With r2SCAN, we obtain for an O vacancy in amorphous In-Ga-Zn oxide (In:Ga:Zn = 3:1:1) (mean over O sites bonded to 1 In + 2 Ga) (remark: a learned potential made the glass; not checked against measurements) a site energy relative to the O-site mean in charge state +2 of -0.15 eV.
With r2SCAN, we obtain for hydrogen interstitial (H_i) in a-InGaZnO4 quenched at a rate of 3 K/ps (mean over O sites bonded to 3 In) (remark: a learned potential made the glass; not checked against measurements) a site energy relative to the O-site mean in charge state +1 of -0.41 eV.
Calculations on O-vacancy defect in a-In-Ga-Zn-O of metal composition In:Ga:Zn = 2:1:3 (atomic) (mean over O sites bonded to 1 Ga + 2 Zn) with r2SCAN (remark: a learned potential made the glass; not checked against measurements) yield a site energy relative to the O-site mean in charge state +2 of 0.32 eV.
With r2SCAN, we obtain for H interstitial in amorphous In-Ga-Zn-O (In:Ga:Zn = 2:2:1) (mean over O sites bonded to 3 Ga) (remark: a learned potential made the glass; not checked against measurements) a site energy relative to the O-site mean in charge state +1 of 0.15 eV.
With r2SCAN, we obtain for H interstitial in amorphous In-Ga-Zn-O (In:Ga:Zn = 2:1:2) (mean over O sites bonded to 2 In + 1 Ga + 1 Zn) (remark: a learned potential made the glass; not checked against measurements) a site energy relative to the O-site mean in charge state +1 of 0.15 eV.
Calculations on H interstitial in amorphous In-Ga-Zn-O (In:Ga:Zn = 3:2:1) (mean over O sites bonded to 2 In + 1 Ga + 1 Zn) with r2SCAN (remark: a learned potential made the glass; not checked against measurements) yield a site energy relative to the O-site mean in charge state +1 of 0.12 eV.
Calculations on O-vacancy defect in a-In-Ga-Zn-O of metal composition In:Ga:Zn = 1:1:2 (atomic) (mean over O sites bonded to 2 In + 1 Ga + 1 Zn) with r2SCAN (remark: a learned potential made the glass; not checked against measurements) yield a site energy relative to the O-site mean in charge state +2 of 0.02 eV.
Calculations on amorphous indium zinc oxide (In:Zn = 2:1 in atomic ratio) with interstitial hydrogen (mean over O sites bonded to 4 In) with r2SCAN (remark: a learned potential made the glass; not checked against measurements) yield a site energy relative to the O-site mean in charge state +1 of 0.23 eV.
Calculations on an O vacancy in amorphous Ga-Zn oxide (Ga:Zn = 1:2) (mean over O sites bonded to 1 Ga + 2 Zn) with r2SCAN (remark: a learned potential made the glass; not checked against measurements) yield a site energy relative to the O-site mean in charge state +2 of -0.13 eV.
Calculations on H interstitial in amorphous In-Ga-Zn-O (In:Ga:Zn = 2:1:1) (mean over O sites bonded to 1 In + 2 Ga) with r2SCAN (remark: a learned potential made the glass; not checked against measurements) yield a site energy relative to the O-site mean in charge state +1 of 0.07 eV.
With r2SCAN, we obtain for O-vacancy defect in a-In-Ga-Zn-O of metal composition In:Ga:Zn = 4:1:1 (atomic) (mean over O sites bonded to 2 In + 2 Zn) (remark: a learned potential made the glass; not checked against measurements) a site energy relative to the O-site mean in charge state +2 of -0.08 eV.
Calculations on H interstitial in amorphous In-Ga-Zn-O (In:Ga:Zn = 5:1:6) (mean over O sites bonded to 1 In + 1 Ga + 1 Zn) with r2SCAN (remark: a learned potential made the glass; not checked against measurements) yield a site energy relative to the O-site mean in charge state +1 of -0.03 eV.
Calculations on O-vacancy defect in a-In-Ga-Zn-O of metal composition In:Ga:Zn = 1:1:4 (atomic) (mean over O sites bonded to 2 In + 2 Zn) with r2SCAN (remark: a learned potential made the glass; not checked against measurements) yield a site energy relative to the O-site mean in charge state +2 of -0.07 eV.
With r2SCAN, we obtain for oxygen vacancy in amorphous In–Zn–O (In:Zn = 1:3) (mean over O sites bonded to 2 In + 1 Zn) (remark: a learned potential made the glass; not checked against measurements) a site energy relative to the O-site mean in charge state +2 of -0.06 eV.
Calculations on oxygen vacancy in amorphous In–Ga–O (In:Ga = 1:1) (mean over O sites bonded to 3 In) with r2SCAN (remark: a learned potential made the glass; not checked against measurements) yield a site energy relative to the O-site mean in charge state +2 of 0.05 eV.
Calculations on interstitial H in amorphous In-Ga-Zn oxide (In:Ga:Zn = 2:3:1) (mean over O sites bonded to 1 In + 2 Ga) with r2SCAN (remark: a learned potential made the glass; not checked against measurements) yield a site energy relative to the O-site mean in charge state +1 of 0.01 eV.
With r2SCAN, we obtain for oxygen vacancy in amorphous Ga–Zn–O (Ga:Zn = 5:1) (mean over O sites bonded to 2 Ga + 1 Zn) (remark: a learned potential made the glass; not checked against measurements) a site energy relative to the O-site mean in charge state +2 of 0.07 eV.
Calculations on H interstitial in amorphous In-Ga-Zn-O (In:Ga:Zn = 1:4:1) (mean over O sites bonded to 3 Ga) with r2SCAN (remark: a learned potential made the glass; not checked against measurements) yield a site energy relative to the O-site mean in charge state +1 of 0.09 eV.
With r2SCAN, we obtain for O-vacancy defect in a-In-Ga-Zn-O of metal composition In:Ga:Zn = 5:1:3 (atomic) (mean over O sites bonded to 1 In + 3 Zn) (remark: a learned potential made the glass; not checked against measurements) a site energy relative to the O-site mean in charge state +2 of -0.07 eV.
Calculations on H interstitial in amorphous In-Ga-Zn-O (In:Ga:Zn = 10:1:1) (mean over O sites bonded to 2 In + 1 Zn) with r2SCAN (remark: a learned potential made the glass; not checked against measurements) yield a site energy relative to the O-site mean in charge state +1 of -0.34 eV.
With r2SCAN, we obtain for amorphous indium gallium oxide (In:Ga = 2:1 in atomic ratio) with interstitial hydrogen (mean over O sites bonded to 3 Ga) (remark: a learned potential made the glass; not checked against measurements) a site energy relative to the O-site mean in charge state +1 of 0.31 eV.
Calculations on O-vacancy defect in a-In-Ga-Zn-O of metal composition In:Ga:Zn = 1:3:6 (atomic) (mean over O sites bonded to 1 In + 1 Ga + 1 Zn) with r2SCAN (remark: a learned potential made the glass; not checked against measurements) yield a site energy relative to the O-site mean in charge state +2 of -0.09 eV.
With r2SCAN, we obtain for oxygen vacancy in amorphous In–Zn–O (In:Zn = 1:2) (mean over O sites bonded to 1 In + 3 Zn) (remark: a learned potential made the glass; not checked against measurements) a site energy relative to the O-site mean in charge state +2 of 0.04 eV.
Calculations on interstitial H in amorphous In-Zn oxide (In:Zn = 1:1) (mean over O sites bonded to 4 Zn) with r2SCAN (remark: a learned potential made the glass; not checked against measurements) yield a site energy relative to the O-site mean in charge state +1 of 0.00 eV.